First-principles data

monoclinic hafnium(IV) oxide, Ta substitutional on Hf neighboring an Y substitutional on Hf (Ta_Hf–Y_Hf), charge +1, spin 1/2, about C1 symmetry, nucleus: Hf with 7 O at 2.06 to 2.18 Å, 2.15 Å from the atom with the most spin by HSE06 (remark: the isotropic part lacks core polarization) -> A_iso(¹⁷⁷Hf) -17.9 MHz, axial part (A∥ − A_iso)/2 of the ¹⁷⁷Hf hyperfine tensor 0.71 MHz
ordered Hf0.5Zr0.5O2 (Pc), Sr substitutional on Hf neighboring a Ta substitutional on Hf (Sr_Hf–Ta_Hf), polar orthorhombic phase, Hf and Zr in alternate (001) planes, charge -2, spin 1/2, about C1 symmetry, nucleus: Hf with 7 O at 2.03 to 2.26 Å, 3.75 Å from the atom with the most spin by PBEsol on HSE06 geometries (remark: hardly checked against measurements for such a metal; the isotropic part lacks core polarization) -> A_iso(¹⁷⁷Hf) 1.76 MHz, axial part (A∥ − A_iso)/2 of the ¹⁷⁷Hf hyperfine tensor 0.51 MHz